Simulation summary

| crystal | space group | system | functional | remark | result |
|---|---|---|---|---|---|
| Ba<sub>4</sub>LiZn | P4/mmm | - | HSE03+SOC | - | density of electronic states g(E) within roughly 0.2 eV on either side of the Fermi level 1.061 states/eV per atom |
| TiV3Ru4 | P4/mmm | - | r2SCAN | - | density of electronic states g(E) within roughly 0.2 eV on either side of the Fermi level 1.259 states/eV per atom |
| YTi<sub>2</sub>InC | P4/mmm | - | SOGGA | - | density of electronic states g(E) within roughly 0.2 eV on either side of the Fermi level 0.796 states/eV per atom; modulus of rigidity (Hill average) 88.37 GPa; Young's modulus E in the Hill approximation 214.9 GPa; elastic stiffness constant C<sub>11</sub> 269.5 GPa; elastic stiffness constant C<sub>12</sub> 85.84 GPa; elastic stiffness constant C<sub>13</sub> 39.52 GPa |
| Ca2La4CoNi3 | Cm | +1% biaxial strain in the (001) plane | r2SCAN+SOC | - | density of electronic states g(E) within roughly 0.2 eV on either side of the Fermi level 0.812 states/eV per atom; elastic strain energy 1.213 meV atom⁻¹; mean in-plane stress (negative in compression) 0.747 GPa |
| MgPd<sub>5</sub> | Cmmm | ε<sub>biax</sub> = -1.2% in the (001) plane | r2SCAN+SOC | - | density of electronic states g(E) within roughly 0.2 eV on either side of the Fermi level 0.948 states/eV per atom; elastic strain energy 2.034 meV atom⁻¹; mean in-plane stress (negative in compression) -1.970 GPa |
| CsCdSb | P4/nmm | - | r2SCAN | - | density of electronic states g(E) within roughly 0.2 eV on either side of the Fermi level 0.081 states/eV per atom |
| LaPt2As2 | I4/mmm | - | HSE06 | - | density of electronic states g(E) within roughly 0.2 eV on either side of the Fermi level 0.380 states/eV per atom |
| CoIrAg | I4mm | at the lattice parameters of CoNiAg | BEEF-vdW | - | density of electronic states g(E) within roughly 0.2 eV on either side of the Fermi level 1.113 states/eV per atom; mean Fermi speed 2.954 10⁵ m/s; spin polarisation in the vicinity of the Fermi level -12.69 %; largest local magnetic moment (spin contribution) 1.562 Bohr magnetons |
| PdNiCuIn | I-4m2 | - | TPSS | - | density of electronic states g(E) within roughly 0.2 eV on either side of the Fermi level 0.329 states/eV per atom; mean Fermi speed 7.805 10⁵ m/s |
| tungsten monosulfide | P-6m2 | - | PBEsol | - | density of electronic states g(E) within roughly 0.2 eV on either side of the Fermi level 0.834 states/eV per atom; mean Fermi speed 5.961 10⁵ m/s; modulus of rigidity (Hill average) 74.74 GPa; Young's modulus E in the Hill approximation 203.2 GPa; elastic stiffness constant C<sub>11</sub> 338.1 GPa; elastic stiffness constant C<sub>12</sub> 135.7 GPa |
| Zr<sub>4</sub>N<sub>2</sub>SbS | P-6m2 | - | PBEsol | doubtful: the average over energy may be far from the value at the Fermi level itself, and can even change the other way | density of electronic states g(E) within roughly 0.2 eV on either side of the Fermi level 0.404 states/eV per atom |
| HfRh<sub>2</sub>Zn | Fm-3m | - | r2SCAN+D3(BJ)+SOC | - | density of electronic states g(E) within roughly 0.2 eV on either side of the Fermi level 0.166 states/eV per atom; mean Fermi speed 4.766 10⁵ m/s |
| fluorite-type PtSn2 | Fm-3m | -1% biaxial strain in the (111) plane | r2SCAN | - | density of electronic states g(E) within roughly 0.2 eV on either side of the Fermi level 0.316 states/eV per atom; mean Fermi speed 9.160 10⁵ m/s; elastic strain energy 1.372 meV atom⁻¹; mean in-plane stress (negative in compression) -0.942 GPa |
| SnGeN<sub>2</sub> | I-42d | at the lattice parameters of ZnGeN<sub>2</sub> | TPSS | - | density of electronic states g(E) within roughly 0.2 eV on either side of the Fermi level 0.261 states/eV per atom |
| rock-salt indium monoselenide | Fm-3m | +1% uniaxial strain parallel to [001] | rev-vdW-DF2 | - | density of electronic states g(E) within roughly 0.2 eV on either side of the Fermi level 0.506 states/eV per atom; mean Fermi speed 8.267 10⁵ m/s; elastic strain energy 0.449 meV atom⁻¹; uniaxial stress (+ tensile, − compressive) 0.406 GPa |
| WNi<sub>2</sub> | Immm | - | r2SCAN+rVV10 | - | density of electronic states g(E) within roughly 0.2 eV on either side of the Fermi level 0.557 states/eV per atom; mean Fermi speed 4.426 10⁵ m/s |